DFT results

- Fe$_4$Co [I4/mmm, tetragonal]: r2SCAN largest atom-resolved magnetic moment 2.90 μ_B, magnetisation μ$_{0M}$ 2.51 T, abs((N_↑ − N_↓)/(N_↑ + N_↓)) at E$_F$ 39 %, magnetic energy difference ΔE = E$_{other}$ − E$_{FM}$ (lowest-energy other order) 151 meV per magnetic atom
- ZnN$_2$H$_4$Te [P2$_1$, monoclinic]: r²SCAN+D4 ρ 3.62 g cm⁻³, energy above the convex hull of competing phases 135 meV atom⁻¹